DFT results

Calculations on the complex formed by a substitutional Pt dopant and a substitutional Se dopant in Si (net spin moment: 0 μB for charge +2, 1 μB for charge +1) with DD-r²SCAN (remark: such values missed their lab check) yield a vertical transition energy for radiative electron capture, initial charge state +2 of 0.76 eV, a vertical absorption energy for exciting an electron from the defect at charge +1 to the conduction band of 1.01 eV, a vertical PL energy, valence band hole captured by the defect at q = +1 of 0.14 eV and a vertical valence-band-to-defect transition energy, initial charge +2 of 0.39 eV. With HSE06, we obtain for the complex formed by a substitutional Sn impurity at the Si site and a H interstitial in quartz (SiO2) in P3_221 (net spin moment: 0 μB for charge +1, 1 μB for charge 0) (remark: such energies were too low in their lab check) a vertical transition energy for radiative electron capture, initial charge state +1 of 1.66 eV, a vertical absorption energy for exciting an electron from the defect at charge 0 to the conduction band of 5.64 eV, a vertical PL energy, valence band hole captured by the defect at q = 0 of 2.18 eV and a vertical valence-band-to-defect transition energy, initial charge +1 of 6.16 eV. With HISS, we obtain for Mo on Ti's site in rutile TiO2 in P42/mnm (net spin 1 μB at charge +1 and 2 μB at charge 0) (remark: depends on the cell's size; the host also self-traps holes; such values missed their lab check) a vertical PL energy, valence band hole captured by the defect at q = 0 of 1.80 eV and a vertical valence-band-to-defect transition energy, initial charge +1 of 3.90 eV. Calculations on interstitial As in zinc-blende GaAs in F-43m (net spin 1 μB at charge 0 and 0 μB at charge -1, in a metastable form at charge 0) with HSE06 (remark: such energies were too low in their lab check) yield a vertical transition energy for radiative electron capture, initial charge state 0 of 0.13 eV, a vertical absorption energy for exciting an electron from the defect at charge -1 to the conduction band of 0.73 eV, a vertical PL energy, valence band hole captured by the defect at q = -1 of 0.62 eV and a vertical valence-band-to-defect transition energy, initial charge 0 of 1.22 eV. With r²SCAN, we obtain for a substitutional Co impurity at the Hf site in hafnon (HfSiO4) (net spin moment: 5 μB for charge 0, 4 μB for charge -1) (remark: such energies were too low in their lab check) a vertical transition energy for radiative electron capture, initial charge state 0 of 4.74 eV and a vertical valence-band-to-defect transition energy, initial charge 0 of 1.25 eV. With r²SCAN, we obtain for a Pt interstitial in corundum (Al2O3) (spin-polarized, total moment 1 μB at charge state -1 and 0 μB at charge state -2, not the lowest-energy structure but a metastable one at charge state -1) (remark: one charge is never the lowest (negative U); such energies were too low in their lab check) a vertical transition energy for radiative electron capture, initial charge state -1 of 1.03 eV, a vertical absorption energy for exciting an electron from the defect at charge -2 to the conduction band of 5.14 eV, a vertical PL energy, valence band hole captured by the defect at q = -2 of 2.01 eV and a vertical valence-band-to-defect transition energy, initial charge -1 of 6.12 eV. With HISS, we obtain for a substitutional Rh impurity at the Hf site in ZrHfO4 in Pc (spin-polarized, total moment 1 μB at charge state -4 and 0 μB at charge state -5, not the lowest-energy structure but a metastable one at charge state -4) (remark: it has rearranged away from the named sites; one charge is never the lowest (negative U); the host also self-traps holes; such values missed their lab check) a vertical PL energy, valence band hole captured by the defect at q = -5 of 4.26 eV. Calculations on a substitutional N impurity at the O site in C-type Y2O3 (net spin moment: 1 μB for charge +2, 0 μB for charge +1) with DD-r²SCAN (remark: one charge is never the lowest (negative U); the spin is unsure; the host also self-traps holes; such values missed their lab check) yield a vertical PL energy, valence band hole captured by the defect at q = +1 of 1.40 eV and a vertical valence-band-to-defect transition energy, initial charge +2 of 4.12 eV.